Computed values

PBE+D3(BJ) run on β-brass (CuZn) (space group Pm-3m) (remark: doubtful: it includes the strain energy of another functional's geometry) finished: heat of formation = -0.1 eV atom⁻¹ [observed: formation enthalpy = -23 kJ/mol]
rev-vdW-DF2 run on ordered Sn₀.₅Ge₀.₅Se₀.₇₅Te₀.₂₅ (space group Pm, no. 6) finished: heat of formation = -0.3 eV atom⁻¹
GGA-PBE run on GeSiCSn (space group P3m1) finished: heat of formation = 0.4 eV atom⁻¹
GGA-PBEsol run on ordered SnSe₀.₅Te₀.₅ (space group R3̄m, no. 166) finished: heat of formation = -0.4 eV atom⁻¹
PBE+D3 run on BaSeS (space group Cc, no. 9) (remark: doubtful: it includes the strain energy of another functional's geometry) finished: heat of formation = -1.5 eV atom⁻¹
MACE-MPA-0 (machine-learned potential) run on Sn3Ge3Se2STe3 (space group Cm) finished: heat of formation = -0.3 eV atom⁻¹
PET-MAD-S 1.6+D3(BJ) (machine-learned potential) run on tin zinc selenide (SnZnSe₂) (space group R3m, no. 160), 2D sheet, 1 layer finished: heat of formation = -0.4 eV atom⁻¹
GGA-PBE run on CoNiGeSi (space group P21) finished: heat of formation = -0.3 eV atom⁻¹
GGA-PBE run on Ge₂N₂O (space group Cmc2₁, no. 36) (remark: doubtful: it includes the strain energy of another functional's geometry) finished: heat of formation = -0.5 eV atom⁻¹
TPSS run on CdSb (cadmium monoantimonide) (space group Pbca, no. 61) (remark: doubtful: it includes the strain energy of another functional's geometry) finished: heat of formation = 0.0 eV atom⁻¹ [observed: formation enthalpy = -14.4 kJ/mol, or -0.0746 eV/atom (298 K)]
r²SCAN run on indium gallium scandium nitride (InGaScN₃) (space group P2₁, no. 4) (remark: doubtful: it includes the strain energy of another functional's geometry) finished: heat of formation = -0.8 eV atom⁻¹
r2SCAN+SOC run on ordered Hf₀.₅Ti₀.₅N (space group Pmmn, no. 59) (remark: doubtful: it includes the strain energy of another functional's geometry) finished: heat of formation = -1.9 eV atom⁻¹